Computed values

Al(CH3CH(CH2)CH3)2(Me-amd) adsorbed on Al/Rh-terminated RhAl(110), Me-amd: N,N'-dimethylacetamidinate by rev-vdW-DF2 → longest C-C bond length in the adsorbate 1.54 Å, C–H bond distance in the adsorbate 1.15 Å, Al–N bond distance in the adsorbate 2.11 Å, longest intra-adsorbate C-N bond length 1.48 Å
cyclo-CH(CH2CH3)CH2CH2CH2CH2CH2_ads at the Mo(110) surface by rev-vdW-DF2 → longest C-C bond length in the adsorbate 1.53 Å
Ir(CH3C(O)CHC(CH2)O)* on Al/Ir-terminated IrAl(110) by rev-vdW-DF2 → longest C-C bond length in the adsorbate 1.51 Å, longest intra-adsorbate C-O bond length 1.38 Å
cyclo[CH(CH2CH3)CH2CH2CH2CH2] adsorbed on Ru(0001) by rev-vdW-DF2 → longest C-C bond length in the adsorbate 1.54 Å, C–H bond distance in the adsorbate 1.14 Å